{"formula": "bare Si(100), with buckled dimers (p(2×2))", "xc": "HSE06+D3(BJ)//r²SCAN+rVV10", "remark": "a thin slab's edges, which may be those of its other face", "valence band maximum relative to the vacuum level [eV]": -5.52, "conduction band minimum relative to the vacuum level [eV]": -4.79}
{"formula": "cubic scandium trialuminide", "sg": "Pm-3m", "case": "Ti substituting for Al at the (111) antiphase boundary, 1/2[1-10] translation across the fault plane", "xc": "RPBE on r²SCAN geometries", "remark": "not checked against measurements", "segregation energy at the site closest to the fault plane (negative = bound) [eV]": -0.087, "minimum segregation energy among sites near the fault, negative if attractive [eV]": -1.050}
{"formula": "tetragonal moly disilicide", "sg": "I4/mmm", "case": "substitutional Fe on the Mo site", "xc": "PBEsol + defect scattering theory", "remark": "not checked against measurements; only the initial slope, as a whole at.% may add far less; the functionals differ widely", "Tr(Δρ_0)/(3c) (c → 0) [μΩ cm per at.%]": 56.7}
{"formula": "gas-phase reaction ZnH(SH) → ZnH + SH", "xc": "a collision-limit estimate on r²SCAN-D4//PBE0-D3(BJ)", "remark": "not checked against measurements", "log10 of the upper limit to the high-pressure-limit rate constant (s⁻¹) at 200 °C": -22.4, "log10 of the upper limit to the high-pressure-limit rate constant (s⁻¹) at 300 °C": -15.6, "log10 of the upper limit to the high-pressure-limit rate constant (s⁻¹) at 400 °C": -10.9}
{"formula": "bare Rh(111)", "case": "F atom (bonded to C; one of 6 alike) of intact adsorbed hexafluoroacetylacetone (enol), coverage 1.01 per nm²", "xc": "PBEsol ΔSCF on r²SCAN+rVV10 geometries", "remark": "its lab check passed, but had no case like this", "F 1s core-level binding energy (CLBE, Fermi-level reference, aligned to one measured peak) [eV]": 686.86}
{"formula": "gas-phase dissociation SbH2Et⁻ → SbHEt⁻ + H", "xc": "ωB97M-V//ωB97X-D3(BJ)", "remark": "not checked against measurements; the ion is at best metastable", "dissociation energy D_0 [eV]": 0.93}
{"formula": "gas-phase oxidative addition RhCp + HI → RhHCpI", "xc": "CCSD(T)//ωB97X-D3(BJ)", "remark": "the same calculation in ωB97M-V missed its lab check on transition metals' reaction enthalpies", "molar reaction enthalpy Δ_rH at T = 298 K [kJ/mol]": -252.6}
{"formula": "B3 aluminium arsenide", "case": "substitutional Si on the Al site neighboring H in an interstitial position, lowest-energy configuration for each charge state", "xc": "HSE06", "remark": "the pair may not be bound; not checked against measurements", "change in defect formation energy at -1.5% volumetric strain under hydrostatic deformation, charge state +2, Fermi level at the VBM [meV]": 51, "change in defect formation energy at +1.5% volumetric strain under hydrostatic deformation, charge state +2, Fermi level at the VBM [meV]": -52, "ΔE_f at -2% biaxial strain in the (001) plane, lowest-energy defect orientation, q = +2, E_F = E_VBM [meV]": 193, "ΔE_f at +2% biaxial strain in the (001) plane, lowest-energy defect orientation, q = +2, E_F = E_VBM [meV]": 145, "change in defect formation energy at -1% strain under uniaxial stress along [110] for charge state +2, most favorable orientation, Fermi level at the VBM [meV]": 128, "change in defect formation energy at +1% strain under uniaxial stress along [110] for charge state +2, most favorable orientation, Fermi level at the VBM [meV]": 18}
{"formula": "H3O⁺-mediated Ge–Te bond hydrolysis in GeH2(OH)–TeGeH3 (GeTe cluster model) in aqueous solution", "case": "adduct-free direct pathway, 1 M etchant, 3 added explicit waters", "xc": "r²SCAN-D4/SMD//B3LYP-D4", "remark": "this method missed its lab check; probably too high, as the hydronium must stay beside the bond", "Gibbs free energy of the reactant complex relative to the separated reactants at 25 °C [kJ/mol]": 19.6, "Gibbs energy of the first transition state relative to the separated reactants (3 H transfers, 25 °C) [kJ/mol]": 91.0, "Gibbs energy of the uncleaved intermediate referenced to infinitely separated reactants at 25 °C [kJ/mol]": 90.6, "Gibbs energy of the second transition state relative to the separated reactants (Ge-O forms and Ge-Te breaks, 25 °C) [kJ/mol]": 98.2, "G(product complex) − G(separated reactants) at 25 °C [kJ/mol]": 54.5}
{"formula": "gas-phase reaction CF2CCHC(CF2)OH → CF2CCCCF2 + H2O", "xc": "r²SCAN+rVV10//PBE0-D3(BJ)", "remark": "not checked against measurements", "enthalpy change for the reaction at 298 K [kJ/mol]": 116.9}
{"formula": "am-Ga2O3", "case": "O atom (bonded to 3 Ga at 1.84 to 2.25 Å), melt-quench model no. 4, without defects", "xc": "LAK on r²SCAN geometries", "remark": "such values missed their lab check; a learned potential made the glass", "¹⁷O quadrupolar coupling constant C_Q [MHz]": 5.75}
{"formula": "La-Mo co-doped m-HfO2 (P21/c), 6.25 cat% La and 3.12 cat% Mo", "case": "stress-free, Hf29La2MoO64 SQS supercell, one configuration", "xc": "HSE06", "remark": "not checked against measurements", "orientationally averaged ε_∞": 4.32}
{"formula": "interstitial O at the asymmetric 77° grain boundary (9 -5 -4 -3)/(-3 8 -5 -7) in hcp Ru", "case": "site ranked 110 of 116 from the most stable by a learned potential, 1.09 solute atoms per nm²", "xc": "r²SCAN", "remark": "not checked against measurements", "energy of segregation from the most favorable bulk Ru site (negative for exothermic segregation) [eV]": -0.04}
{"formula": "wurtzite AlN containing 8.33 at.% gadolinium relative to total cations", "case": "(0001) film, -3% biaxial strain, Al44Gd4N48 SQS cell, homogeneous polarization switching via the h-BN-like structure", "xc": "PBEsol", "P_sp (half the switching charge along c) [μC/cm²]": 141.8}
{"formula": "one Pb atom on free-standing monolayer h-BN with a 21.8° tilt boundary of pentagons and heptagons, with B-B bonds", "xc": "rev-vdW-DF2 on r²SCAN+rVV10 geometries", "remark": "the same calculation in r2SCAN+rVV10 missed its lab check", "−ΔE_ads at the most stable site, relative to the free atom [eV]": 0.67, "E_TS − E_free atom for penetration through the sheet [eV]": 6.26, "most favorable site energy, adatom on the perfect sheet as reference [eV]": -0.18, "transition-state energy for passing through the sheet, relative to an adatom on the pristine sheet [eV]": 6.74}
{"formula": "H-containing amorphous SiOCN (11 at.% H, simulated as Si40O40N18C10H14)", "case": "one HF molecule, static, min.-energy site, 1 cell, d(center–nearest atom) = 1.83 Å in pristine glass, min. contact d(H···N) = 1.45 Å", "xc": "r²SCAN+rVV10", "remark": "the glass is a bond-switching model; for the intact gas, which may also react with the glass", "harmonic vibrational frequency of the guest's highest mode with the glass atoms frozen [cm⁻¹]": 2020, "ω_harm of the guest (2nd highest mode, fixed host) [cm⁻¹]": 1150, "3rd highest harmonic vibrational wavenumber of the guest in the rigid glass [cm⁻¹]": 1130, "4th highest harmonic frequency of the guest (host atoms fixed) [cm⁻¹]": 310, "5th highest harmonic frequency of the guest (host atoms fixed) [cm⁻¹]": 190, "6th highest harmonic frequency of the guest (host atoms fixed) [cm⁻¹]": 120}
{"formula": "adsorbed molybdenum cluster of 2 atoms on clean TiN(100)", "case": "energetically preferred flat adsorption geometry", "xc": "r²SCAN+rVV10", "min. d(Mo–Mo), intracluster [Å]": 2.11, "shortest adsorbate–N(surface) distance [Å]": 2.04, "net Bader charge of the cluster [e]": 0.00, "μ_spin(cluster), Hirshfeld [Bohr magnetons]": 1.0, "E_adh (vs. isolated cluster at its as-adsorbed geometry, positive if bound) [eV]": 3.79}
{"formula": "fluorinated wurtzite ZnO(10-10), with 11.9 F per nm²", "case": "ligand transfer F* + SOCl2 → Cl* + SOFCl, which hands Cl to a top Zn atom (originally bonded to 4 F and 1 O), 1.34 nm² cell", "xc": "transition-state theory on HSE06-D3(BJ)//r²SCAN+rVV10", "remark": "r2SCAN+rVV10 missed its lab check on barriers; the products lie above the transition state; the surface is metastable, as it has a lower form", "log10 of the rate per vacant site in s⁻¹ for barrier crossing from the gas phase, 1 Torr and 150 °C": -4.9, "log10 of the rate per vacant site in s⁻¹ for barrier crossing from the gas phase, 1 Torr and 250 °C": -3.9, "log10 of the rate per vacant site in s⁻¹ for barrier crossing from the gas phase, 1 Torr and 350 °C": -3.2, "log10 of the first-order rate constant in s⁻¹ for reaction of the adsorbed reactant at 150 °C": 2.3, "log10 of the first-order rate constant in s⁻¹ for reaction of the adsorbed reactant at 250 °C": 4.2, "log10 of the first-order rate constant in s⁻¹ for reaction of the adsorbed reactant at 350 °C": 5.5}
{"formula": "H (interstitial) at the (110) RuAl // (0001) Ti coincidence interface", "case": "one solute atom per 1.26 nm², with Ti strained -2.2% and -4.2% to fit a 10:18 surface-cell match at 5.3° rotation", "xc": "r²SCAN", "remark": "this method missed its lab check; an idealized interface, with no sites tried inside the Ti; the conductor would break within itself first", "change in Griffith work of interfacial separation per solute atom (Rice-Wang, negative if embrittling), solute on the RuAl fracture surface [eV]": -0.27, "change in interfacial work of separation ΔW_sep per area, solute on the RuAl side after fracture [J/m^2]": -0.03}
{"formula": "(101) surface of α-cristobalite SiO2 with a single-silanol density of 4.9 nm⁻²", "case": "etch step (*CH2)(*O)2SiF + HF(g) + NH3(g) → (*CH2)(*O)SiF2 + *OH + NH3(g) (HF breaking the Si-O back bond, with NH3 as the proton's relay; CH2 in place of one of the site's O neighbours), in-plane cell area of 1.63 nm²", "xc": "rev-vdW-DF2//r²SCAN+rVV10", "remark": "not checked against measurements", "energy of reaction for infinitely separated reactants and products [eV]": 0.27, "ΔE_r for the most favorable site identified (isolated reactants → isolated products) [eV]": -0.33, "final-state energy relative to the separated reactants (products still adsorbed) [eV]": -0.35}
{"formula": "a-SiCN:H (39 at.% H, Si36N22C28H54)", "case": "one Kr atom, bottleneck of one cell, d(center–nearest atom) = 1.69 Å in the unperturbed host, guest–host d_min = 2.72 Å for Kr···H", "xc": "rev-vdW-DF2 on r²SCAN+rVV10 geometries", "remark": "not checked against measurements; the glass is a bond-switching model", "permeation barrier (highest point on the lowest-barrier path through the glass, relative to the free gas) [eV]": 0.33, "overall diffusion barrier along the optimal minimum-energy path (MEP) through the glass, referenced to the lowest-energy site [eV]": 0.63}
{"formula": "amorphous InGaZnO4 of low density (5.24 g/cm³)", "case": "O atom (bonded to 1 Ga and 2 Zn; 3.91 Å from the defect) at interstitial H (charge -1; as a hydroxyl; nearest metals Zn at 2.3 Å, Zn at 2.6 Å, In at 2.9 Å, In at 3.0 Å and In at 3.3 Å)", "xc": "LAK on r²SCAN geometries", "remark": "such values missed their lab check; a learned potential made the glass; metals trap two of the electrons, and in HSE06 such forms are almost never as stable as charge +1", "¹⁷O quadrupolar coupling constant C_Q [MHz]": 3.95}
{"formula": "thermally activated ALD of IrSi using Ir(C5H5)(CO)2/SiH4 cycles on IrSi(011) terminated by silicon (cell edges b < a < c)", "case": "doses: 10 Pa for 2 s then 100 Pa for 10 s, with 5 s purges", "xc": "a mean-field microkinetic model on rev-vdW-DF2 (worse than guessing on published processes)", "remark": "this model missed its lab check; growth from the precursor alone may be false; the precursor already loosens a ligand as it lands; the model has no sink for the precursor's carbon, so any that stays limits growth; no growth of IrSi, with solid SiC favoured; that may be false, as this functional puts deposition too far uphill; not yet steady", "net areal density of Ir atoms added per cycle at 200 °C [atoms/nm²]": 0.0053, "net areal density of Si atoms added per cycle at 200 °C [atoms/nm²]": 0.0088}
{"formula": "Mo2N", "sg": "I41/amd", "case": "randomly placed H atoms on N sites, 12.0 per 100 lattice sites, or 36% of the N sites", "xc": "PBEsol", "remark": "the perfect host distorts too; even the perfect host changes shape in PBEsol, so it may not keep this structure", "minimum interatomic distance r_min for H-H pairs [Å]": 2.76, "shortest H–N distance [Å]": 2.84, "shortest H–Mo distance [Å]": 1.97, "minimum interatomic distance r_min for N-N pairs [Å]": 2.76, "shortest N–Mo distance [Å]": 2.04, "minimum interatomic distance r_min for Mo-Mo pairs [Å]": 2.66}
{"formula": "an isolated pair of neutral B and Au atoms", "case": "lowest electronic state found", "xc": "scalar-relativistic r²SCAN", "HOMO energy at 1.1 Å [eV]": -4.97, "HOMO energy at 1.2 Å [eV]": -5.10, "HOMO energy at 1.3 Å [eV]": -5.23, "HOMO energy at 1.4 Å [eV]": -5.36, "HOMO energy at 1.5 Å [eV]": -5.48, "HOMO energy at 1.6 Å [eV]": -5.59}
{"formula": "LaF3(0001)", "case": "reaction La(CO)* + 3 F* → La vacancy + LaF3(CO)(g) at a top La atom (originally bonded to 9 F), 1.33 nm² cell", "xc": "HSE06-D3(BJ)//r²SCAN+rVV10", "remark": "not checked against measurements", "desorption energy of the volatile etch product [eV]": 5.90}
{"formula": "amorphous mixed oxide of indium, gallium and zinc in the atomic proportions 1:1:4", "case": "Zn atom (bonded to 4 O; to 5 O without the defect; 3.51 Å from the defect) at an O vacancy (charge +2; the missing O was bonded to 1 In, 1 Ga and 1 Zn; nearest metals In at 2.3 Å, Zn at 2.5 Å, Ga at 2.7 Å, In at 3.4 Å and In at 3.5 Å)", "xc": "HSE06 on r²SCAN geometries", "remark": "such values missed their lab check; a learned potential made the glass", "⁶⁷Zn NQCC (C_Q) [MHz]": 9.8}
{"formula": "free pair of neutral rubidium and strontium atoms", "case": "lowest electronic state found, relative to the separated-atom limit", "xc": "scalar-relativistic MP2", "remark": "not checked against measurements", "interatomic potential at 0.8 Å [eV]": 450.5, "interatomic potential at 0.9 Å [eV]": 300.7, "interatomic potential at 1 Å [eV]": 205.6, "interatomic potential at 1.1 Å [eV]": 143.3, "interatomic potential at 1.2 Å [eV]": 101.8, "interatomic potential at 1.3 Å [eV]": 72.62}
{"formula": "amorphous Al2O3 with 7.2 OH per 100 Å² of surface", "case": "reaction [C4H9O3P]H* + Hf(NMe2)4 → [C4H9O3P]Hf(NMe2)3* + HNMe2 (Hf(NMe2)4 = tetrakis(dimethylamido)hafnium) at a full inhibitor layer of butylphosphonic acid (bound by BuPO3H2 + OH* → PC4H10O3* + H2O; 5.4 per nm²), less one molecule per cell,, supercell area of 1.11 nm²", "xc": "HSE06-D3(BJ)//r²SCAN+rVV10", "remark": "not checked against measurements; one patch of a glass that a learned potential made; the reference layer relaxed to a lower form; the slab has a lower form", "reaction energy to the adsorbed products, relative to the separated reactants [eV]": -2.05, "reaction energy including product desorption, relative to the separated reactants [eV]": -1.88}
{"formula": "clean W(110) vs. a-Si3N4, σ(NH2) = 4.3 nm⁻², σ(NH) = 4.3 nm⁻²", "case": "initial uptake of tetrakis(dimethylamido)hafnium after the inhibitor (dimethylamino)trimethylsilane (100 Pa; a layer with a one-molecule gap in each cell wherever it stays), at 10 Pa precursor", "xc": "transition-state theory on r²SCAN+rVV10 (no better than guessing on published processes)", "remark": "this method missed its lab check on sticking probabilities; first steps on ideal surfaces, not a film's selectivity; one patch of a glass that a learned potential made; the slab has a lower form; this approach missed its lab check on selectivity; uptake on W(110) may be too high", "log10 of the uptake selectivity for W(110) over Si3N4 (ratio of rates) at 150 °C": 0.8, "log10 of the uptake selectivity for W(110) over Si3N4 (ratio of rates) at 250 °C": 2.3, "log10 of the uptake selectivity for W(110) over Si3N4 (ratio of rates) at 350 °C": 3.5}
{"formula": "Cu impurity in a Σ3 [1-10](112) symmetric tilt boundary of FCC Ir", "case": "substituted for Ir, areal solute concentration 1.38 atoms/nm²", "xc": "PBEsol + Landauer transport", "remark": "the same calculation in r2SCAN missed its lab check on pure metals' clean boundaries; may not be converged", "solute-induced increase in specific grain boundary resistance [fΩ m²]": 0.084, "area-specific resistance [fΩ m²]": 0.646, "mean electron reflectivity [%]": 56.5, "Landauer G/A [×10¹⁵ S/m²]": 0.8746}
{"formula": "vapor-phase ligand metathesis of Si(CH3)4 with Si2H6 giving SiH(CH3)3 and CH3SiH2SiH3", "xc": "CCSD(T)//ωB97X-D3(BJ)", "remark": "not checked against measurements", "enthalpy of the singlet transition state relative to the separated reactants at 298 K [kJ/mol]": 301.8}